First-principles data

r²SCAN+rVV10 predicts that polar orthorhombic (Pca21) Hf0.5Zr0.5O2 with Gd on 6.25% of the cation sites and compensating vacancies on 1.56% of the O sites ((001) film at -3% biaxial strain, one quasi-random Hf15Zr15Gd2O63 cell, uniform polarization reversal through the tetragonal structure) (remark: 4f levels left out) has a volume per cation site (at the transition state) of 32.54 Å³ and a calculated band gap (at the transition state) of 3.95 eV.
r²SCAN+rVV10 predicts that ZB GaN containing 8.33% zinc and 8.33% titanium (cation basis) (σ = 0, single SQS configuration, Ga₄₀Zn₄Ti₄N₄₈) has a volume per cation site of 22.86 Å³.
r²SCAN+rVV10 gives Pca2_1 HfO₂:Ca with 3.12% Ca on the cation sublattice and 1.56% compensating plus 1.56% uncompensated V_O on the O sublattice (σ = 0, single SQS configuration, Hf₃₁CaO₆₂) a volume per cation site of 33.18 Å³ and a mean polar displacement of the anions from their fluorite sites of 0.279 Å.
r²SCAN+rVV10 gives layered hexagonal (held flat) GaN with B on 16.7% of the cation sites (clamped to the wurtzite phase's (0001) plane at 0% biaxial strain, one quasi-random Ga40B8N48 cell) a volume per cation site of 21.80 Å³, a c/a ratio of 1.739 and a mean in-plane stress (positive if tensile) of -8.2 GPa.
r²SCAN+rVV10 predicts that layered h-ZnO (constrained flat) with 50% Mg on the cation sublattice and the dopants successively filling adjacent c-planes (Zn₂₄Mg₂₄O₄₈ supercell, cell shape and volume relaxed to zero stress) has a volume per cation site of 22.10 Å³ and a c/a ratio of 1.237.
r²SCAN+rVV10 gives HfO₂, polar orthorhombic phase (Pca21) (pinned to the (111) surface mesh of the polar phase at 0% biaxial strain, own lowest-energy film orientation) a volume per cation site of 33.10 Å³ and a mean in-plane stress (positive if tensile) of 0.0 GPa.
r²SCAN+rVV10 predicts that tetragonal P42/nmc Hf₀.₅Zr₀.₅O₂ with Gd substituting 12.5% of the cation sites and charge-compensating vacancies on 3.12% of the O sites (σ = 0, single SQS configuration, Hf₁₄Zr₁₄Gd₄O₆₂) (remark: the tetragonal cell is distorted, and is tetragonal only on average; nearer to cubic than to tetragonal) has a volume per cation site of 33.83 Å³.
r²SCAN+rVV10 predicts that Y/Nb co-doped orthorhombic Pbcn HfO₂ with 12.5% Y and 12.5% Nb on the cation sites (σ = 0, single SQS configuration, Hf₂₄Y₄Nb₄O₆₄) has a volume per cation site of 36.70 Å³.
r²SCAN+rVV10 predicts that monoclinic (P21/c) Hf0.5Zr0.5O2 with La on 6.25% of the cation sites and Ta on 6.25% of the cation sites (clamped to the polar phase's (001) plane at 0% biaxial strain, in its own lowest orientation, one quasi-random Hf14Zr14La2Ta2O64 cell) has a volume per cation site of 34.97 Å³ and a mean in-plane stress (positive if tensile) of -0.9 GPa.
r²SCAN+rVV10 predicts that HfO₂:Er (Pca2₁, 6.25% cation-site substitution, 1.56% of O sites vacant for charge balance) (σ = 0, Hf₃₀Er₂O₆₃ SQS (one configuration), homogeneous P reversal through P4_2/nmc) (remark: the tetragonal structure is distorted; 4f levels left out) has a volume per cation site (at the transition state) of 33.49 Å³ and a calculated band gap (at the transition state) of 4.39 eV.
r²SCAN+rVV10 gives wurtzite AlN with Lu on 16.7% of the cation sites ((0001) film at 0% biaxial strain, one quasi-random Al40Lu8N48 cell, lowest unconstrained path found for polarization reversal in 48 formula units) a volume per cation site (at the transition state) of 22.87 Å³, a c/a ratio (at the transition state) of 1.601 and a calculated band gap (at the transition state) of 3.63 eV.
r²SCAN+rVV10 gives layered hexagonal (held flat) GaN with Mg on 33.3% of the cation sites and Nb on 16.7% of the cation sites (stress-free, one quasi-random Ga24Mg16Nb8N48 cell) a volume per cation site of 23.10 Å³ and a c/a ratio of 1.282.
r²SCAN+rVV10 predicts that w-AlN:Lu with Lu at 16.7% of cation sites (σ = 0, single SQS configuration, Al₄₀Lu₈N₄₈) has a volume per cation site of 22.48 Å³, a c/a ratio of 1.574 and a mean internal parameter u of 0.3865.
r²SCAN+rVV10 gives wurtzite AlN with Sc on 8.33% of the cation sites ((0001) film at +3% biaxial strain, one quasi-random Al44Sc4N48 cell, lowest unconstrained path found for polarization reversal in 48 formula units) a volume per cation site (at the transition state) of 22.16 Å³, a c/a ratio (at the transition state) of 1.510 and a calculated band gap (at the transition state) of 3.83 eV.
r²SCAN+rVV10 predicts that the tetragonal polymorph of ZrO₂ (P42/nmc) (pinned to the (101) surface mesh of the polar phase at 0% biaxial strain, own lowest-energy film orientation) has a volume per cation site of 33.56 Å³ and a mean in-plane stress (positive if tensile) of -0.5 GPa.
r²SCAN+rVV10 gives w-Al₀.₇₅Sc₀.₂₅N:Y with Y at 16.7% of cation sites ((0001) thin film under -2% biaxial strain, one quasirandom Al₂₈Sc₁₂Y₈N₄₈ supercell) a volume per cation site of 24.23 Å³, a c/a ratio of 1.579, a mean internal parameter u of 0.3885 and a mean in-plane stress (positive if tensile) of -5.1 GPa.
r²SCAN+rVV10 predicts that ZrO₂:Al (Pca2₁, 6.25% cation-site substitution, 1.56% of O sites vacant for charge balance) (ε_xx = ε_yy = +2% referred to the polar phase's (001) plane, this phase's own lowest-energy orientation, one SQS realization, Zr₃₀Al₂O₆₃) has a volume per cation site of 34.37 Å³ and a mean in-plane stress (positive if tensile) of 5.5 GPa.
r²SCAN+rVV10 predicts that polar orthorhombic (Pca21) ZrO2 with N on 3.12% of the anion sites and H on 3.12% of the anion sites (stress-free, Zr32O60N2H2 cell) has a volume per cation site of 33.97 Å³ and a mean polar displacement of the anions from their fluorite sites of 0.281 Å.
r²SCAN+rVV10 predicts that rock salt GaN (relaxed lattice, no epitaxial constraint) has a volume per cation site of 18.65 Å³.
r²SCAN+rVV10 predicts that ZrO₂:Lu (Pca2₁, 6.25% cation-site substitution, 1.56% of O sites vacant for charge balance) (σ = 0, one Zr₃₀Lu₂O₆₃ SQS supercell, coherent polarization reversal with polar/spacer layer exchange) has a volume per cation site (at the transition state) of 34.15 Å³ and a calculated band gap (at the transition state) of 4.07 eV.
r²SCAN+rVV10 predicts that rs-AlN with 41.7 cation% Er (σ = 0, single SQS configuration, Al₂₈Er₂₀N₄₈) has a volume per cation site of 22.74 Å³.
r²SCAN+rVV10 predicts that zb-GaN:Yb with Yb on 16.7% of cation sites (σ = 0, single SQS configuration, Ga₄₀Yb₈N₄₈) has a volume per cation site of 24.28 Å³.
r²SCAN+rVV10 gives Gd:Hf₀.₅Zr₀.₅O₂ in the antipolar Pbca phase, 18.8 cation% Gd, with compensating V_O on 4.69% of O sites (σ = 0, single SQS configuration, Hf₁₃Zr₁₃Gd₆O₆₁) (remark: the antipolar phase is strongly distorted; a more distorted form of the stress-free antipolar phase is lower) a volume per cation site of 34.51 Å³.
r²SCAN+rVV10 gives B3 (zinc blende) Al₀.₈₃Sc₀.₁₇N with compensating vacancy fractions of 2.08% on the cation site and 2.08% on the N site (σ = 0, single SQS configuration, Al₃₉Sc₈N₄₇) a volume per cation site of 22.05 Å³.